Q: What does rev-vdW-DF2 give for the band of the antisymmetric N-H stretch of hydrogen-bonded NH2 bonded to Al (one mode per cell) at the reacting site before the step N-H* + N-Hf(NH2)3* → (N)2Hf(NH2)2* + NH3 (earlier: HfCl4 binds at N-H and loses Cl as HCl, then NH3 replaces the grafted group's Cl with NH2, releasing HCl (three times)) on (101̄0) surface of AlN with one NH₂ group bonded to each outermost aluminum and one hydrogen atom to each outermost nitrogen (simulation cell of 0.9 nm²)?
A: The mean length of the stretching bonds is 1.025 Å.